Computed values

| Formula | Case | Method | Remark | Result |
|---|---|---|---|---|
| TiN(111), with a full layer of NH in the places of the next N | Ti atom (in C9H21O3Ti; bonded to 3 O, and to N of the surface) of the adsorbed product of the step N-H* + Ti(OiPr)4 → N-Ti(OiPr)3* + iPrOH, coverage 1.08 per nm² | r2SCAN ΔSCF on r2SCAN+rVV10 geometries | not checked against measurements; an idealized termination; the product may have lower forms; less sure for a transition metal in a compound | core-level Ti 2p3/2 binding-energy shift (relative to Ti bonded to 4 O in gaseous Ti(OiPr)4, after adding the adsorbate-free surface's work function) -3.75 eV; initial-state part of the Ti 2p3/2 shift (relative to Ti bonded to 4 O in gaseous Ti(OiPr)4, after adding the adsorbate-free surface's work function) -0.63 eV; final-state (screening) part of the Ti 2p3/2 shift (relative to Ti bonded to 4 O in gaseous Ti(OiPr)4, after adding the adsorbate-free surface's work function) -3.12 eV |
| hydroxylated anatase TiO2(001), with 4.7 terminal OH per nm² | surface Ti atom (bonded to 5 O, and to O of the adsorbate; 1.6 Å below the adsorbate-free surface's top heavy atom; one of 3 alike) beside intact adsorbed Hf(OMe)4, coverage 0.78 per nm² | PBEsol ΔSCF on r2SCAN+rVV10 geometries | its lab check passed, but had no case like this; the real surface's full reconstruction is left out; less sure for a transition metal in a compound | ΔEB(Ti 2p3/2) relative to the substrate line -0.11 eV |